With DFT (r2SCAN), we obtain for tetragonal Ag$_{4}$CuMg$_{5}$ (P4/mmm, no. 123) a lightness (L*) of 90, a CIELAB a* of -5, a b* coordinate in CIELAB colour space of -4 and a C*$_{ab}$ of 6.
Calculations on skutterudite-type NiSb$_{3}$ with DFT (r2SCAN) yield a lightness (L*) of 80, a CIELAB a* of 0.00, a b* coordinate in CIELAB colour space of 3 and a C*$_{ab}$ of 3.
With DFT (r2SCAN), we obtain for tetragonal BiPdNb (I4/mmm, no. 139) a lightness (L*) of 76, a CIELAB a* of 0.00, a b* coordinate in CIELAB colour space of 1 and a C*$_{ab}$ of 1.
With DFT (r2SCAN), we obtain for SrPdAuGa2 (I-4m2) a lightness (L*) of 87, a CIELAB a* of -4, a b* coordinate in CIELAB colour space of 13 and a C*$_{ab}$ of 13.